Calculated properties

- amorphous zirconium titanium bismuth oxide (Ti/(Zr+Ti+Bi) = 0.3, Bi/(Zr+Ti+Bi) = 0.2): r2SCAN+rVV10 (remark: a learned potential made the glass) density d 5.85 g/cm³
- amorphous tantalum zirconium oxide (Zr/(Ta+Zr) = 0.5): r2SCAN+rVV10 (remark: a learned potential made the glass) volumetric mass density 6.939 g/cm³, modulus of elasticity 115.677 GPa, avg. CN of cations 6.240, average bond distance 2.063 Å, energy of formation from the elements -3.329 eV atom⁻¹
- amorphous Hf62Y20Mg18 oxynitride with 30% N: r2SCAN+rVV10 (remark: a learned potential made the glass) density d 7.98 g/cm³
- amorphous zirconium silicon hafnium lanthanum oxide (Si/(Zr+Si+Hf+La) = 0.26, Hf/(Zr+Si+Hf+La) = 0.17, La/(Zr+Si+Hf+La) = 0.09): r2SCAN+rVV10 (remark: a learned potential made the glass) density d 5.50 g/cm³
- amorphous Ge–Te–Se (5 at.% Ge, 80 at.% Te and 15 at.% Se): r2SCAN+rVV10 (remark: a learned potential made the glass) density d 5.51 g/cm³
- amorphous SiAlON (35 at.% Si, 5.2 at.% Al, 23.3 at.% O and 36.4 at.% N): r2SCAN+rVV10 (remark: a learned potential made the glass) density d 2.90 g/cm³
- amorphous AsSbTe (atomic ratio As:Sb:Te = 20:40:40): r2SCAN+rVV10 (remark: a learned potential made the glass) density d 5.83 g/cm³
- amorphous Ni57Zn43: r²SCAN (remark: a learned potential made the glass) volumetric mass density 8.622 g/cm³, average CN 12.076, average bond distance 2.537 Å, energy of formation from the elements -0.058 eV atom⁻¹
- amorphous silicon aluminum oxide (Al/(Si+Al) = 0.08): a learned potential volumetric mass density 2.193 g/cm³, number density n 65.857 atoms/nm³, cation coordination number (average) 3.992
- amorphous AlSiON (18.7 at.% Al, 18.7 at.% Si, 57 at.% O and 5.6 at.% N): r2SCAN+rVV10 (remark: a learned potential made the glass) volumetric mass density 2.770 g/cm³, modulus of elasticity 116.197 GPa, avg. CN of cations 4.232, average bond distance 1.734 Å, energy of formation from the elements -2.850 eV atom⁻¹
- amorphous Co–B–P (66 at.% Co, 23 at.% B and 11 at.% P): r²SCAN (remark: a learned potential made the glass) volumetric mass density 7.749 g/cm³, average CN 11.475, average bond distance 2.359 Å, energy of formation from the elements -0.085 eV atom⁻¹
- amorphous SiTaON (20.7 at.% Si, 13.8 at.% Ta, 45.2 at.% O and 20.3 at.% N): a learned potential volumetric mass density 4.746 g/cm³, number density n 70.034 atoms/nm³, cation coordination number (average) 4.436
- amorphous Zr-Ti-O (cation ratio Zr:Ti = 85:15): r2SCAN+rVV10 (remark: a learned potential made the glass) volumetric mass density 5.314 g/cm³, modulus of elasticity 142.605 GPa, avg. CN of cations 6.505, average bond distance 2.108 Å, energy of formation from the elements -3.610 eV atom⁻¹
- amorphous tantalum silicon titanium gallium oxide (Si/(Ta+Si+Ti+Ga) = 0.31, Ti/(Ta+Si+Ti+Ga) = 0.1, Ga/(Ta+Si+Ti+Ga) = 0.08): r2SCAN+rVV10 (remark: a learned potential made the glass) volumetric mass density 5.422 g/cm³, modulus of elasticity 84.401 GPa, avg. CN of cations 4.880, average bond distance 1.851 Å, energy of formation from the elements -2.946 eV atom⁻¹
- amorphous zinc germanium tin oxide (Ge/(Zn+Ge+Sn) = 0.29, Sn/(Zn+Ge+Sn) = 0.25): r2SCAN+rVV10 (remark: a learned potential made the glass) density d 5.58 g/cm³
- amorphous silicon zinc oxide (Zn/(Si+Zn) = 0.14): r2SCAN+rVV10 (remark: a learned potential made the glass) density d 2.51 g/cm³
- amorphous Si74La26 oxide: a learned potential volumetric mass density 3.324 g/cm³, number density n 66.204 atoms/nm³, cation coordination number (average) 4.724
- amorphous Ta82Si18 oxide: r2SCAN+rVV10 (remark: a learned potential made the glass) density d 6.48 g/cm³
- amorphous Zr66Ni34: r²SCAN (remark: a learned potential made the glass) density d 7.13 g/cm³
- amorphous As–Se (52 at.% As and 48 at.% Se): a learned potential volumetric mass density 4.282 g/cm³, number density n 33.544 atoms/nm³, mean coordination number (MCN) 2.531
- amorphous tin indium tungsten oxide (In/(Sn+In+W) = 0.12, W/(Sn+In+W) = 0.08): r2SCAN+rVV10 (remark: a learned potential made the glass) density d 6.67 g/cm³
- amorphous Ge22Sb20Te33Se25: r2SCAN+rVV10 (remark: a learned potential made the glass) volumetric mass density 5.337 g/cm³, modulus of elasticity 21.059 GPa, average CN 2.693, average bond distance 2.688 Å, energy of formation from the elements -0.060 eV atom⁻¹
- amorphous aluminum silicon phosphorus boron oxide (Si/(Al+Si+P+B) = 0.16, P/(Al+Si+P+B) = 0.12, B/(Al+Si+P+B) = 0.11): r2SCAN+rVV10 (remark: a learned potential made the glass) volumetric mass density 2.778 g/cm³, modulus of elasticity 99.985 GPa, avg. CN of cations 4.240, average bond distance 1.711 Å, energy of formation from the elements -2.979 eV atom⁻¹
- amorphous In–Se–S (16 at.% In, 73 at.% Se and 11 at.% S): r2SCAN+rVV10 (remark: a learned potential made the glass) density d 4.55 g/cm³